DFT results

According to HSE06 on r2SCAN geometries, a Zn atom (neighbours O at 1.88, 1.92, 2.07 and 2.18 Å; H at 1.74 Å; nearest metal Zn at 2.72 Å; 1.74 Å from the defect) at an O vacancy holding two H (charge +1; as two H on metals; the missing O was bonded to 2 In and 2 Zn; nearest metals In at 2.0 Å, In at 2.2 Å, Zn at 2.2 Å, Zn at 2.3 Å and Ga at 3.4 Å) in InGaZnO<sub>4</sub> in a low-density amorphous state at 5.24 g/cm³ (remark: a learned potential made the glass; this form is never the stable one in HSE06) has a l = 0 component of the spin population in the atom's PAW augmentation sphere of -0.014 electrons, a l = 1 projected spin population in the atom's PAW augmentation sphere of 0.001 electrons and an on-site d spin population (PAW sphere) of 0.078 electrons. At the PBE0-D3(BJ)/SMD//B3LYP-D4 with no outer waters level, the aqueous conversion of [Sb(C2H6O7P2)(OH)(H2O)] (seesaw, singlet, ligand bound by 2 phosphoryl O, protonated at alcohol O and phosphoryl O ×2) to [Sb(C2H5O7P2)(H2O)2] (square pyramidal, singlet, ligand bound by 1 alcohol O and 2 phosphoryl O, protonated at phosphoryl O ×2) (balanced by liquid water; ligand, in any protonation state: 1-hydroxyethane-1,1-diphosphonate) (remark: not checked against measurements) shows a standard Gibbs free energy change at 25 °C of 8.1 kJ mol⁻¹.